| crystal | case | method | remark | E_seg of In from mid-film, negative = favorable [eV per In] |
|---|---|---|---|---|
| freestanding rutile-type SnO₂ (P42/mnm) nanosheet with (110) faces and a thickness of 6 cation layers | 2 × 1 lateral supercell, no passivation, In_Sn ×2 and V_O ×1 per 43 Å² cell, dopants in the outermost cation plane | one-shot HSE06 on r²SCAN+rVV10 orbitals and geometries | the same calculation in r2SCAN+rVV10 missed its lab check | -1.149 |
| unsupported w-GaN(101̄0) film (P6_3mc, 6 cation layers) | 2×1, bare, 1 In for Ga per cell (33 Å²), dopants in the topmost cation layer | LDA on r²SCAN+rVV10 geometries | the same calculation in r2SCAN+rVV10 missed its lab check | -0.178 |